1. Hf3Zr3PtSb2 (P-62m): mBEEF (remark: doubtful: it includes the strain energy of another functional's geometry) E_f -0.83 eV per atom